[optB86b-vdW on r2SCAN geometries] RuSi (Pm-3m), K migration by the vacancy mechanism, on Si's site, paired with a vacancy of Si, rich limits set by the pure elements or spontaneous vacancies, ignoring other compounds (remark: the same calculation in r2SCAN missed its lab check; may not be converged with the cell's size; diffusion in real samples may be far faster): Q with thermal equilibrium vacancies (Ru-rich limit) = 1.85 eV, Q with thermal equilibrium vacancies (Si-rich limit) = 2.45 eV
[r2SCAN] trigonal N1 V2 (P-31m), Pt substituting for N, most stable of the symmetry-inequivalent sites, chemical-potential limits from the pure elements or the onset of spontaneous vacancies, other compounds neglected (remark: not checked against measurements): solution energy of Pt under V-rich conditions, relative to bulk Pt = 3.13 eV, solution energy of Pt under N-rich conditions, relative to bulk Pt = 6.42 eV
[PBEsol ΔSCF on r2SCAN geometries] monoclinic HfO2 (P2_1/c), defect pair of Nb substituting for Hf and C substituting for O, charge +3, on the O site with 3 Hf at 2.04 to 2.14 Å, atom: C with 2 O at 1.50 Å, 1 Nb at 2.02 Å and 2 Hf at 2.38 to 2.79 Å, part of the defect (remark: such values missed their lab check): C 1s core-level shift with respect to the carbon interstitial in the +4 charge state = -5.30 eV
[r2SCAN on HSE06 geometries] zincblende SiC, Au substituting for Si, 3C polytype, charge +2, spin 1/2, about C3v symmetry, nucleus: Au with 4 C at 2.09 to 2.10 Å, part of the defect, 2.1 Å from the atom with the most spin: site spin magnetisation (Voronoi-cell integration) = 0.179 electrons
[r2SCAN+rVV10] GeSe2 with an amorphous structure, one HCl molecule, one amorphous cell, at the diffusion path's bottleneck, nearest atom 1.69 Å from its center in the gas-free matrix, minimum penetrant–matrix distance H–Se 2.20 Å (remark: not checked against measurements; a learned potential made the glass; the gas only turns or shifts at the saddle; the barrier is only a lower bound for its path; a lower path may be missing; the top is approximate, as no saddle converged): activation energy for permeation, from the gas phase to the top of the easiest path through the glass = 0.75 eV, zero-point vibrational energy correction to the permeation barrier height = 0.04 eV
[r2SCAN+rVV10//rev-vdW-DF2] CH3CH(CH3)CH3* → CH3CH(CH2)CH3* + H* on the Al-terminated Ni2Al3(10-11) surface (remark: the same calculation in rev-vdW-DF2 missed its lab check): activation barrier relative to the adsorbed reactant = 1.26 eV, transition-state energy referenced to the vapour-phase reactant = 0.87 eV
[ωB97M-V/C-PCM//B3LYP-D4] the aqueous cleavage of the Si-C bond of Si(OH)3-CH2SiH3 (a cluster model of SiC or SiCO) by water, 6 further explicit waters, in pure water, associative path (remark: this method missed its lab check): free energy of the pre-reaction complex with respect to the isolated reactants at 25 °C = 8.3 kJ mol⁻¹, Gibbs free energy change for forming the intermediate adduct from the separated reactants at 25 °C = 65.8 kJ mol⁻¹, ΔG‡ of TS2 for Si–C cleavage with 2 H transfers at 25 °C, measured from the separated reactants = 185.3 kJ mol⁻¹, Gibbs free energy of the product complex relative to the separated reactants at 25 °C = -74.0 kJ mol⁻¹
[DD-r2SCAN] C-type Y2O3, Sn substituting for Y, 6-coordinate Y site, mean Y–O bond length 2.28 Å, spin-only moments 0 μB (charge +1) and 1 μB (charge 0) (remark: one charge is never the lowest (negative U)): transition level ε(+/0) measured from the VBM = 5.38 eV, donor ionization energy (+/0) = 1.44 eV
[PBEsol] hexagonal Co (P6_3/mmc), pulled along [0001] under a steady isostatic pressure of 4 GPa, otherwise free to deform, stress and strain zeroed after pressurization (remark: past the first instability in PBEsol): interatomic distance for the most elongated Co–Co neighbor pair under 12.5% tensile strain = 2.617 angstrom, interatomic distance for the most elongated Co–Co neighbor pair under 15% tensile strain = 2.657 angstrom, interatomic distance for the most elongated Co–Co neighbor pair under 17.5% tensile strain = 2.697 angstrom, interatomic distance for the most elongated Co–Co neighbor pair under 20% tensile strain = 2.738 angstrom, interatomic distance for the most elongated Co–Co neighbor pair under 22.5% tensile strain = 2.779 angstrom, interatomic distance for the most elongated Co–Co neighbor pair under 25% tensile strain = 2.821 angstrom
[r2SCAN+rVV10] bare (-111) surface of monoclinic ZrO2, reaction N2H4 → NHNH2* + H* (dissociative adsorption), A_cell = 1.33 nm²: ΔE_ZPE for the forward barrier from the adsorbed state = -0.18 eV, ZPE(TS) − ZPE(separated reactants) = -0.07 eV, zero-point vibrational energy (ZPVE) correction to the adsorption energy prior to reaction = 0.11 eV, ZPE correction to the reaction energy, separated reactants to product = 0.02 eV
[PBEsol on HSE06 geometries] alpha-quartz SiO2 (P3_221), defect pair of the Na interstitial and N substituting for O, charge -1, spin 1/2, about C1 symmetry, nucleus: Na with 3 O at 2.25 to 2.27 Å and 1 N at 2.28 Å, part of the defect, 2.8 Å from the atom with the most spin (remark: this charge is never the stable one; the isotropic part lacks core polarization): isotropic ²³Na HFCC = 111 MHz, anisotropic ²³Na hyperfine constant b (A∥ = a + 2b) = 7.04 MHz
[RPBE on r2SCAN geometries] cubic Al1 Rh1 (Pm-3m), vacancy-mediated migration of Cd, on the Rh sublattice, in a pair with one Rh vacancy (remark: not checked against measurements; an upper bound; activation energies built on it missed their lab check): barrier to long-range 3D migration = 3.13 eV, highest transition-state energy among the impurity hops, referenced to the ground-state impurity–vacancy complex = 1.20 eV
[r2SCAN+rVV10] (001)-(2×1) surface of Ge, clean away from the reaction site, reaction H* + H* → H2(g) (recombinative desorption) at facing atoms of two dimer rows (Ge-H and Sn-H), in-plane supercell area 2.56 nm²: ΔZPE‡ = -0.11 eV, ΔZPE of reaction (to separated products) = -0.10 eV
[DD-RSH-CAM] InAl3As4 (P-43m), Mo on In's site, an ordered alloy: emission linewidth at 300 K for electron capture by the +1 charge state = 0.26 eV
[r2SCAN] amorphous In-Ga mixed oxide with a molar In-to-Ga ratio of 1:2, Ga atom (bonded to 4 O; 2.21 Å from the defect) at interstitial H (charge +1; as a hydroxyl; nearest metals Ga at 2.2 Å, Ga at 2.4 Å, Ga at 2.7 Å, Ga at 2.7 Å and Ga at 2.8 Å) (remark: not checked against measurements; a learned potential made the glass; includes a lasting rearrangement of the glass; without the cell's charged background, about 0.2 eV higher per unit of positive charge; with the core hole its sign may differ): initial-state Ga 1s core-level binding energy shift relative to the Ga average in the defect-free film = 0.05 eV, Ga 1s binding energy shift without final-state effects, relative to the same atom in the absence of the defect = -0.08 eV
[PBEsol] a single In adatom on Ru(10-10) (remark: the same calculation in r2SCAN+rVV10 missed its lab check on barriers): adatom migration barrier for hopping in the most favorable direction = 0.164 eV, ΔE_hop, second easiest direction = 0.822 eV